Computed values

With PET-OMat-S (machine-learned potential), we obtain for orthorhombic Ag$_3$Sn (100) (film thickness 4.8 Å) a surface energy σ of 0.5 J/m2.
With PBE, we obtain for indium (001) (space group Fm$\bar{3}$m) (film thickness 7.0 Å) (remark: doubtful: it includes the strain energy of another functional's geometry) a surface energy σ of 0.3 J/m2. Experiment gives In (I4/mmm) a mean surface energy of 0.63 J/m² (generally measured just below melting point).
Calculations on the (0001) surface of Ni3S2 (space group R32) (7.1 Å film) with r2SCAN yield a surface energy σ of 1.4 J/m2.
With PET-OMat-S (machine-learned potential), we obtain for titanium(III) oxide (0001) (space group R$\bar{3}$c) (film thickness 4.6 Å) a surface energy σ of 1.1 J/m2.
Calculations on GeSi$_2$N$_4$ (010) (space group P2$_1$/m) (film thickness 4.4 Å) with PBEsol yield a surface energy σ of 2.8 J/m2.
Calculations on chromium (110) (space group Im$\bar{3}$m) (film thickness 10.1 Å) with ADP (force field) yield a surface energy σ of 2.2 J/m2. As measured, Cr (Im-3m) has a mean surface energy of 2.3 J/m² (solid-vapor, at the melting point).
Calculations on cesium magnesium chloride (10$\bar{1}$0) (space group P6$_3$/mmc) (film thickness 6.2 Å) with PET-OMat-S (machine-learned potential) yield a surface energy σ of 0.1 J/m2.
With RPBE, we obtain for the (010) surface of Ti2HfCN2 (space group Imm2) (4.3 Å film) (remark: doubtful: it includes the strain energy of another functional's geometry) a surface energy σ of 1.3 J/m2.